Simulation summary

According to rev-vdW-DF2, the band of the Si-O stretch of O bonded to Ga and Si (one mode per cell) at the reacting site after the step O-H* + GaMe3 → O-GaMe2* + CH4 on hydroxylated (101) face of α-cristobalite SiO2 with 4.9 OH nm⁻² present as single silanols (A_cell = 1.6 nm²) (remark: the product may have lower forms) has an average length of the stretching bonds of 1.612 Å. According to rev-vdW-DF2, the band of the Si-O stretch of O bonded to Al and Si (mixed with the Al-O stretch of O bonded to Al and Si; one mode per cell) at the reacting site after the step O-H* + SiMe3(NMe2) → O-SiMe3* + HNMe2 on amorphous Al2O3 with 7.2 OH/nm² (A_cell = 1.1 nm²) (remark: one small patch, and a learned potential made the glass; the product may have lower forms) has an average length of the stretching bonds of 1.634 Å. According to rev-vdW-DF2, the band of the symmetric C-H stretch of CH3 bonded to N (the lower in wavenumber of 2 such; 3 modes per cell) at the reacting site after the step Hf(NEtMe)4 → Hf(NEtMe)3* + NEtMe* on pristine Si(100) in the p(2×2) asymmetric-dimer structure (A_cell = 1.2 nm²) (remark: the product may have lower forms) has an average length of the stretching bonds of 1.110 Å. According to PBEsol, the band of the O-H stretch of hydrogen-bonded OH2 bonded to Al (the 6th highest in wavenumber of 6 such; one mode per cell) on (0001) surface of AlN with three quarters of the outermost aluminum atoms bonded to OH and the remainder to H2O (A_cell = 1.0 nm²) (remark: the slab has an unscreened polarization field) has an average length of the stretching bonds of 1.065 Å. At the PBEsol level, the band of the Si-Si stretch of SiH3 bonded to Si (mixed with the motion of the slab's own bonds; one mode per cell) at the reacting site after the step SiH4(g) → SiH3* + H* (at the two atoms of one dimer (bare Si and bare Si)) on clean Si0.75Ge0.25(001)-2×1 (2.4 nm² cell) (remark: the product may have lower forms) shows an average length of the stretching bonds of 2.338 Å. At the r2SCAN+rVV10 level, the band of the Si-O stretch of OH bonded to Si (mixed with the motion of the slab's own bonds; the higher in wavenumber of 2 such; 3 modes per cell) on a-Si2N2O with 1.7 NH2, 3.4 OH and 3.4 NH surface sites per nm² (A_cell = 1.2 nm²) (remark: one small patch, and a learned potential made the glass) shows an average length of the stretching bonds of 1.626 Å, a longitudinal interatomic force constant (Cartesian IFC) of the bond of 27.4 eV/Å² and a portion of the band attributable to the stated motion of 35 %. At the rev-vdW-DF2 level, the band of the O-H stretch of OH bonded to Ge (one mode per cell) at the reacting site after the step O-H* + SiMe3(NMe2) → O-SiMe3* + HNMe2 on OH/H-terminated Ge(100)-(2×1) (one of each per dimer, all OH on the same side of the dimer row) (A_cell = 1.3 nm²) (remark: the product may have lower forms) shows an average length of the stretching bonds of 0.975 Å. According to rev-vdW-DF2, the band of the N-H stretch of hydrogen-bonded NH2 bonded to two Si (2 modes per cell) at the reacting site after the step N-MoF5* + N2H4 → N-MoF4(NHNH2)* + HF (earlier: MoF6 binds at N-H and loses F as HF; one surface proton had also moved) on (0001)-oriented β-Si3N4 with 6.0 NH2 and 6.0 NH surface species per nm² (A_cell = 1.5 nm²) (remark: the product may have lower forms) has an average length of the stretching bonds of 1.054 Å. At the r2SCAN+rVV10 level, the band of the C-H stretch of CH bonded to two C and Cu (one mode per cell) at the reacting site after the step aniline → NHPh* + H* (aniline dissociates at a bond to H) on clean Cu(111) (A_cell = 0.9 nm²) (remark: the product may have lower forms) shows an average length of the stretching bonds of 1.089 Å and a longitudinal interatomic force constant (Cartesian IFC) of the bond of 30.8 eV/Å². According to r2SCAN+rVV10, the band of the O-H stretch of OH bonded to Hf (one mode per cell) at the reacting site before the step O-H* + HfCl4 → O-HfCl3* + HCl on hydroxylated monoclinic HfO2(-111), with 2.3 terminal OH and 2.3 bridging OH per nm² (1.3 nm² cell) has an average length of the stretching bonds of 0.961 Å and a longitudinal interatomic force constant (Cartesian IFC) of the bond of 49.7 eV/Å². According to r2SCAN+rVV10, the band of the Ga-N stretch of NH2 bonded to Ga (mixed with the antisymmetric Ga-N stretch of NH bonded to three Ga; skeletal bend at NH bonded to three Ga; 6 modes per cell) on (10-10) face of GaN whose topmost Ga atoms each carry one NH2 and whose topmost N atoms each carry one H (A_cell = 1.0 nm²) has an average length of the stretching bonds of 1.891 Å, a longitudinal interatomic force constant (Cartesian IFC) of the bond of 13.5 eV/Å² and a portion of the band attributable to the stated motion of 67 %. According to r2SCAN+rVV10, the band of the Mo-O stretch of OH bonded to Mo and Zn (mixed with the skeletal bend at Zn bonded to four O; bend of OH bonded to three Zn; one mode per cell) at the reacting site after the step O-H* + MoO2Cl2 → O-MoO2Cl* + HCl on hydroxylated (0001) surface of wurtzite ZnO with 5.6 bridging OH groups per nm² (A_cell = 1.1 nm²) (remark: the slab has an unscreened polarization field; the product may have lower forms) has an average length of the stretching bonds of 2.041 Å, a longitudinal interatomic force constant (Cartesian IFC) of the bond of 8.6 eV/Å² and a portion of the band attributable to the stated motion of 38 %.